{"compound": "In₃Ga₄Sb₂As₅", "space_group": "R3m, no. 160", "method": "r2SCAN meta-GGA", "density ρ [g cm⁻³]": 5.448, "mean nearest-neighbour distance [Å]": 2.555, "a [Å]": 4.236, "lattice parameter c [Å]": 73.06, "avg. NN distance at the Sb site (4 neighbors) [Å]": 2.671}
{"compound": "ScInAl₂N₄", "space_group": "Imma, no. 74", "system": "ordered, space group Imma, 46% unlike pairs", "method": "DFT (PBEsol)", "density ρ [g cm⁻³]": 5.550, "mean nearest-neighbour distance [Å]": 2.110, "a [Å]": 6.093, "b [Å]": 6.145, "lattice parameter c [Å]": 8.623}
{"compound": "W₅Ge₃", "space_group": "P6₃/mcm, no. 193", "method": "DFT (PBEsol)", "density ρ [g cm⁻³]": 15.59, "mean nearest-neighbour distance [Å]": 2.552, "a [Å]": 7.371, "lattice parameter c [Å]": 5.146, "average first-shell bond length around the W site [Å]": 2.866}
{"compound": "SbGaAlP3", "space_group": "P3m1", "method": "DFT (PBEsol)", "density ρ [g cm⁻³]": 3.717, "mean nearest-neighbour distance [Å]": 2.400, "a [Å]": 3.855, "lattice parameter c [Å]": 10.81, "avg. NN distance at the Sb site (4 neighbors) [Å]": 2.754}
{"compound": "InAlBN₃", "space_group": "Cmcm, no. 63", "method": "rev-vdW-DF2", "density ρ [g cm⁻³]": 4.854, "mean nearest-neighbour distance [Å]": 1.688, "a [Å]": 2.953, "b [Å]": 16.90, "lattice parameter c [Å]": 5.338, "avg. NN distance at the In site (3 neighbors) [Å]": 2.061}
{"compound": "Sr2Bi", "space_group": "I4/mmm", "method": "DFT (PBE)", "density ρ [g cm⁻³]": 5.320, "mean nearest-neighbour distance [Å]": 3.453, "a [Å]": 5.143, "lattice parameter c [Å]": 18.14, "average first-shell bond length around the Sr site [Å]": 3.807, "expt.": "density 5.75 g/cm³ (La2Sb type, X-ray diffraction), a = 5.01, c = 17.68 Å (La2Sb type, X-ray diffraction)"}
{"compound": "ScSbSeTe₂", "space_group": "C2/m, no. 12", "method": "PBE+D3(BJ)", "density ρ [g cm⁻³]": 5.864, "mean nearest-neighbour distance [Å]": 2.844, "a [Å]": 19.83, "b [Å]": 4.046, "lattice parameter c [Å]": 7.117, "β angle of the conventional unit cell [deg]": 96.50}
{"compound": "ZrGe3O8", "space_group": "Pmmm", "method": "DFT (PBEsol)", "density ρ [g cm⁻³]": 5.839, "mean nearest-neighbour distance [Å]": 1.914, "a [Å]": 2.971, "b [Å]": 6.437, "lattice parameter c [Å]": 6.499, "avg. NN distance at the Ge site (6 neighbors) [Å]": 1.931}
{"compound": "CaVS₃", "space_group": "P4mm, no. 99", "system": "spins antiparallel between neighbouring (110) planes", "method": "DFT (PBE)", "density ρ [g cm⁻³]": 2.710, "mean nearest-neighbour distance [Å]": 2.354}
{"compound": "NaI", "space_group": "Fm3̄m, no. 225", "system": "(001) in-plane biaxial strain of +2.4%", "method": "DFT (PBEsol)", "density ρ [g cm⁻³]": 3.670, "mean nearest-neighbour distance [Å]": 3.166, "min. I–1NN distance [Å]": 3.166, "longest center-to-vertex distance in the I coordination polyhedron [Å]": 3.273, "ε_zz (z normal to the (001) plane) [%]": -0.950, "expt.": "unstrained NaI (Fm-3m): density 3.67 g/cm³"}
{"compound": "Rb2AuGaH6", "space_group": "Fm-3m", "method": "DFT (PBEsol)", "density ρ [g cm⁻³]": 5.787, "mean nearest-neighbour distance [Å]": 2.105, "a [Å]": 7.986, "average first-shell bond length around the H site [Å]": 1.901}
{"compound": "ordered HfS₀.₄Se₁.₆", "space_group": "P3̄m1, no. 164", "system": "ordered, space group P3̄m1, 20% unlike pairs", "method": "PBE+D3(BJ)", "density ρ [g cm⁻³]": 7.423, "mean nearest-neighbour distance [Å]": 2.632, "a [Å]": 3.694, "lattice parameter c [Å]": 30.07}
{"compound": "RuAl₃", "space_group": "P4/mmm, no. 123", "method": "DFT (PBEsol)", "density ρ [g cm⁻³]": 5.369, "mean nearest-neighbour distance [Å]": 2.638, "a [Å]": 4.195, "lattice parameter c [Å]": 3.200, "avg. NN distance at the Ru site (12 neighbors) [Å]": 2.747}
{"compound": "GeBi3InSe7", "space_group": "P3m1", "method": "r2SCAN+rVV10", "density ρ [g cm⁻³]": 6.985, "mean nearest-neighbour distance [Å]": 2.815, "a [Å]": 4.073, "lattice parameter c [Å]": 22.63, "avg. NN distance at the In site (6 neighbors) [Å]": 2.812}
{"compound": "BaPbSn₂O₆", "space_group": "I4̄2m, no. 121", "method": "DFT (PBE)", "density ρ [g cm⁻³]": 7.835, "mean nearest-neighbour distance [Å]": 2.223, "a [Å]": 5.846, "lattice parameter c [Å]": 8.410, "avg. NN distance at the Ba site (8 neighbors) [Å]": 2.855}
{"compound": "MgLa₆Ga", "space_group": "P4/mmm, no. 123", "method": "DFT (PBEsol)", "density ρ [g cm⁻³]": 6.436, "mean nearest-neighbour distance [Å]": 3.430, "a [Å]": 4.929, "lattice parameter c [Å]": 9.848, "avg. NN distance at the Ga site (12 neighbors) [Å]": 3.436}
{"compound": "AlGaSbAs", "space_group": "Cm", "method": "r2SCAN meta-GGA", "density ρ [g cm⁻³]": 4.686, "mean nearest-neighbour distance [Å]": 2.512, "a [Å]": 13.91, "b [Å]": 4.188, "lattice parameter c [Å]": 7.249, "β angle of the conventional unit cell [deg]": 100.0}
{"compound": "cubic Na₂S", "method": "DFT (PBEsol)", "density ρ [g cm⁻³]": 1.882, "mean nearest-neighbour distance [Å]": 2.817, "a [Å]": 6.506, "avg. NN distance at the Na site (4 neighbors) [Å]": 2.817, "expt.": "density 1.86 g/cm³ (fluorite, pycnometric), a = 6.53 Å (fluorite, X-ray diffraction)"}
{"compound": "TlInP2", "space_group": "P4/mmm", "method": "DFT (PBEsol)", "density ρ [g cm⁻³]": 6.965, "mean nearest-neighbour distance [Å]": 2.659, "a [Å]": 3.709, "lattice parameter c [Å]": 6.606, "avg. NN distance at the P site (14 neighbors) [Å]": 3.319}
{"compound": "HfF₂Br₂", "space_group": "Cmmm, no. 65", "method": "PBE+D3(BJ)", "density ρ [g cm⁻³]": 4.353, "mean nearest-neighbour distance [Å]": 2.251, "a [Å]": 4.156, "b [Å]": 16.63, "lattice parameter c [Å]": 4.153, "avg. NN distance at the Hf site (4 neighbors) [Å]": 2.077}
{"compound": "3C-SiC", "space_group": "F-43m", "system": "+1% biaxial strain in the (001) plane", "method": "DFT (PBE)", "density ρ [g cm⁻³]": 3.115, "mean nearest-neighbour distance [Å]": 1.908, "min. Si–1NN distance [Å]": 1.908, "longest center-to-vertex distance in the Si coordination polyhedron [Å]": 1.908, "ε_zz (z normal to the (001) plane) [%]": -0.680, "expt.": "unstrained SiC (3C, F-43m): density 3.21 g/cm³"}
{"compound": "HfGeSiN4", "space_group": "Pm", "method": "DFT (PBE)", "density ρ [g cm⁻³]": 5.956, "mean nearest-neighbour distance [Å]": 1.821, "a [Å]": 8.129, "b [Å]": 3.146, "lattice parameter c [Å]": 8.208, "β angle of the conventional unit cell [deg]": 117.1}
{"compound": "Ga₃AlSb₃As", "space_group": "Amm2, no. 38", "method": "DFT (PBE)", "density ρ [g cm⁻³]": 4.943, "mean nearest-neighbour distance [Å]": 2.597, "a [Å]": 4.312, "b [Å]": 8.640, "lattice parameter c [Å]": 12.20, "avg. NN distance at the Sb site (4 neighbors) [Å]": 2.672}
{"compound": "HfZr₂GeS₈", "space_group": "P4̄m2, no. 115", "method": "DFT (PBE)", "density ρ [g cm⁻³]": 4.613, "mean nearest-neighbour distance [Å]": 2.499, "a [Å]": 4.349, "lattice parameter c [Å]": 13.14, "avg. NN distance at the Ge site (4 neighbors) [Å]": 2.486}